Q: What does PBEsol on HSE06 geometries give for C on N's site next to Ti on Al's site in wurtzite AlN (P63mc) (charge -1, spin 1/2, about Cs symmetry, nucleus: Al with 1 C at 1.89 Å and 3 N at 1.90 to 1.91 Å, 3.14 Å from the atom with the most spin, mean of 2 alike) (remark: the isotropic part lacks core polarization)?
A: The ²⁷Al Fermi contact coupling A_iso is 4.42 MHz and the ²⁷Al dipolar hyperfine coupling b (A∥ = a_iso + 2b) is 1.10 MHz.

Q: What does DD-PBE0 on HSE06 geometries give for rhodium on the aluminum site (RhAl) in sapphire (aluminium oxide) (charge -1, spin 1/2, about C1 symmetry, nucleus: Al with 6 O at 1.82 to 2.03 Å, 2.76 Å from the atom with the most spin) (remark: the isotropic part lacks core polarization)?
A: The ²⁷Al Fermi contact coupling A_iso is -4.65 MHz and the ²⁷Al dipolar hyperfine coupling b (A∥ = a_iso + 2b) is 0.73 MHz.